Simulation summary

r²SCAN predicts that hexagonal BaNiCuSi (#186) has an interband contribution to ε_2 at 3 eV of 5.9 and an interband contribution to ε_2 at 5 eV of 5.1.
r²SCAN gives orthorhombic Au3Si (#59) an interband contribution to ε_2 at 0.5 eV of 56, an interband contribution to ε_2 at 0.75 eV of 59, an interband contribution to ε_2 at 1 eV of 59, an interband contribution to ε_2 at 1.25 eV of 47, an interband contribution to ε_2 at 1.5 eV of 37 and an interband contribution to ε_2 at 2 eV of 20.